La_Ti substitutional defect at the Ti$_3$SiC$_2$(0001)//4H-SiC(0001) interface, 3.05×10¹⁴ per cm² by r2SCAN (remark: a lone dopant may differ; an idealized interface; this method failed its lab check on Si and Ge) → segregation energy (from the interior of Ti3SiC2) 0.53 eV, shift of the electron barrier (doped less clean) 0.52 eV
K$_{0.5}$Na$_{0.5}$Ta$_{0.5}$Nb$_{0.5}$O$_3$–K$_{0.5}$Na$_{0.5}$NbO$_3$ heterointerface, (001) orientation, at the in-plane lattice constant of K$_{0.5}$Na$_{0.5}$Ta$_{0.5}$Nb$_{0.5}$O$_3$ by a dielectric-dependent hybrid+SOC (remark: this method failed a lab check: barrier for electrons) → electron barrier from the first layer into the second -0.302 eV
cubic Pd$_{13}$Te$_3$ (100)/cubic SrSe (100) Schottky contact by r²SCAN+rVV10 with HSE06 band edges (remark: this method failed a lab check: a barrier's change between two metals on one substrate) → electron barrier 1.23 eV, hole barrier 1.71 eV
vertical phosphorene/BiOBr heterostructure of monolayers by r²SCAN+rVV10 with HSE06 band edges → electron barrier from the lower sheet into the upper 1.004 eV
orthorhombic MgSiN$_2$ (100) covered by cubic SiGe (110) by r²SCAN+rVV10 → work of separation 1.96 J/m², shortest distance across 1.75 Å, interface dipole 1.49 eV
Pm-3m RuAl(110) on Pnma MoO3(100) by r²SCAN+rVV10 (remark: this method failed a lab check: work of separation) → work of separation 1.39 J/m²
tetragonal CdZnTe$_2$ (100) [zincblende (110)] covered by monoclinic HfSe$_3$ (001) by r²SCAN+rVV10 → work of separation 0.24 J/m², shortest distance across 3.78 Å, interface dipole -0.08 eV
ilmenite-type CaSnO$_3$ (10$\bar{1}$4) covered by rhombohedral NaInS$_2$ (10$\bar{1}$4) by r²SCAN+rVV10 → work of separation 0.95 J/m², shortest distance across 2.16 Å, interface dipole -0.05 eV